Simulation summary

Al2AsP [P-6m2], 1 + 1 superlattice
functional: DFT-HSE06
energy of formation: -0.4 eV per atom

Y2AgMg [Fm-3m]
functional: DFT-PBEsol
energy of formation: -0.2 eV per atom

hexagonal As2 Cu1 Na2 Ni1 [P-6m2]
functional: DFT-PBEsol
energy of formation: -0.2 eV per atom

NbRuIrCu [Pmmm]
functional: mBEEF
remark: doubtful: it includes the strain energy of another functional's geometry
energy of formation: -0.2 eV per atom